[GGA-PBEsol] SrHfSe3 (space group Amm2): formation energy = -1.4 eV/atom
[HSE] Mn2Au4Pd3 (space group C2/m) (remark: not the ground state): formation energy = -0.4 eV/atom
[r²SCAN] CuAg3 (space group Pm-3m, no. 221): formation energy = 0.1 eV/atom
[OFR2] L12 PuPd3 (remark: not the ground state; doubtful: the cell isn't fully relaxed): formation energy = -0.1 eV/atom
[GGA-PBEsol] HfZrTi2O8 (space group P422, no. 89): formation energy = -3.3 eV/atom
[WC] Ag3Cu2NiSn2 (space group R3m, no. 160) (remark: doubtful: it includes the strain energy of another functional's geometry): formation energy = 0.0 eV/atom
[HSE] Ta2FeCu (space group P4/mmm, no. 123): formation energy = 0.2 eV/atom
[r2SCAN+D3(BJ)] HfZrS3Se (space group Cm, no. 8): formation energy = -1.8 eV/atom
[MS2] Ba2SrIrO6 (space group Fm-3m, no. 225) (remark: doubtful: it includes the strain energy of another functional's geometry): formation energy = -2.2 eV/atom
[GGA-PBEsol] Pt3Au (space group Pm-3m, no. 221): formation energy = 0.1 eV/atom
[PET-OMat-S (machine-learned potential)] Co4FeVS8 (space group R3m): formation energy = -0.5 eV/atom
[r2SCAN+rVV10] TaNi4 (space group R-3m, no. 166): formation energy = 0.2 eV/atom